Calculated properties

When the band of the antisymmetric Si-O stretch of O bonded to two Si (one mode per cell) at the reacting site after the step O-H* + Si(nPr)Cl3 → O-SiCl3* + C3H8 on hydroxylated (101) face of α-cristobalite SiO2 with 4.9 OH nm⁻² present as single silanols (1.6 nm² per periodic cell) is calculated with r2SCAN+rVV10 (remark: the product may have lower forms), the average length of the bonds undergoing the stretching vibration is 1.614 Å and the Cartesian interatomic force constant along the bond is 27.3 eV/Å².
When gas-phase ligand exchange between MoO2Br2 and AlH3 to form MoH(O)2Br and AlH2Br is calculated with ωB97X-D3(BJ), the singlet TS entropy relative to isolated reactants (T = 298 K, p = 1 bar) is -154.8 J/(mol K) and the ZPE correction to the singlet barrier height measured from the isolated reactants is 11.9 kJ/mol.
When the gas-phase reaction TaI3 → TaI2 + I is calculated with a collision-limit estimate on ωB97M(2)//PBE0-D3(BJ) with Lindemann falloff (remark: not checked against measurements; a ground state's spin is unsure), the lg(k_upper / s⁻¹) at 300 °C, 100 Pa of N2 is -15.6.
We ran RPBE//rev-vdW-DF2 on the reaction Ir(C2H4)2(Cp)* → Ir(C2H4)2* + (Cp)* on Ir(111) (remark: the path may rise further; only an estimate, as no saddle converged) and found that its apparent activation energy relative to the gas-phase reactant is 1.09 eV.
When CaPt5 (space group P6/mmm) (crystal structure from r2SCAN) is calculated with LAK, the ρ₀λ product along a (constant mean free path approximation) is 14.6 ×10⁻¹⁶ Ω m², the resistivity–mean free path product for transport along c, constant-λ approximation is 8.56 ×10⁻¹⁶ Ω m² and the constant-mean-free-path ρλ (harmonic mean over the three principal axes) is 11.8 ×10⁻¹⁶ Ω m².
When a C interstitial (C_i) in cubic diamond (carbon) (charge +1, spin 1/2, about D2 symmetry, nucleus: C with 4 C at 1.55 to 1.58 Å, 2.57 Å from the atom with the most spin, mean of 4 alike) is calculated with HSE06, the smallest-magnitude principal value of the ¹³C hyperfine tensor is 3.22 MHz, the A(¹³C) principal value (second largest in magnitude) is 3.61 MHz, the largest-magnitude principal component of the carbon-13 HFC tensor is 6.15 MHz and the core-polarization contribution to the ¹³C isotropic hyperfine coupling constant is -0.04 MHz.
When a Cu interstitial (Cu_i) in gallium(III) arsenide (GaAs) (charge state +1, free-carrier scattering neglected, defect concentration 1 × 10²⁰ cm⁻³) is calculated with r2SCAN + T-matrix and Boltzmann transport (remark: this method missed its lab check on dopants that give free carriers; the defect's scattering is probably a little low; rough, as an atom is too loosely held to be harmonic), the average phonon-defect scattering rate at 0.5 THz due to force-constant changes only is 0.0082 ns⁻¹, the average phonon-defect scattering rate at 1 THz due to force-constant changes only is 0.19 ns⁻¹, the average phonon-defect scattering rate at 1.5 THz due to force-constant changes only is 2.4 ns⁻¹, the average phonon-defect scattering rate at 2 THz due to force-constant changes only is 31 ns⁻¹, the average phonon-defect scattering rate at 3 THz due to force-constant changes only is 36 ns⁻¹ and the average phonon-defect scattering rate at 4 THz due to force-constant changes only is 48 ns⁻¹.
We ran RPBE//rev-vdW-DF2 on cyclo[CH(SiH3)CHCHCHCH]/tetragonal MoSi2(112) (Si-terminated) (remark: the same calculation in rev-vdW-DF2 missed its lab check) and found that its adsorption energy, with more negative values meaning stronger binding is -0.61 eV and its E_form (ref. SiH4(g), CH4(g), H2(g)) is 6.07 eV.
We ran r2SCAN+rVV10 on C2H2 adsorbed on bare NiSi(010), in the setting Pnma, whose b is the shortest axis (coverage 0.89 per nm², intact) (remark: the thin slab distorts; the surface is metastable, as it has a lower form) and found that its change in work function on adsorption (ΔΦ) is -0.22 eV.
When a single F_Al defect in the first atomic layer of RuAl(110) (Al/Ru termination) (F moves off-site on relaxation) is calculated with r2SCAN+rVV10 on rescaled rev-vdW-DF2 geometries (remark: the same calculation in rev-vdW-DF2 missed its lab check on pure metals; the slab may have a lower magnetic state), the incorporation energy of F in place of Al (F supplied by gaseous HF minus ½ H2, displaced atom going to crystalline Al) is 2.19 eV and the segregation energy relative to the equivalent site 4.2 Å below the surface (negative if this site is favored) is -3.73 eV.
We ran RPBE ΔSCF on r2SCAN+rVV10 geometries on a C atom (in C6H14NSi; bonded to 3 H and C; one of 4 alike) of reacted SiH3(NiPr2) (split into C6H14NSi (on Ru) and 3 × H (on Ru)) on clean Ru(0001) surface (at a coverage of 0.99/nm²) (remark: not checked against measurements; other products may be lower; the hole is probably overscreened in this small cell; a charge-transfer final state, so the main line may lie higher) and found that its EB(C 1s) + Φ(adsorbate-free surface) − EB(C 1s, C bonded to 3 H and C in SiH3(NiPr2) gas) is -0.64 eV.
We ran ωB97M-V/SMD//B3LYP-D4 with no outer waters on the aqueous conversion of [Co(CH5N)(H2O)5]²⁺ (octahedral, quartet, ligand bound by 1 amine N) to [Co(CH5N)(H2O)4]²⁺ (trigonal bipyramidal, quartet, ligand bound by 1 amine N) (balanced by liquid water; ligand, in any protonation state: methylamine) (remark: not checked against measurements) and found that its standard Gibbs energy change (ΔG°, 25 °C) is 22.7 kJ/mol.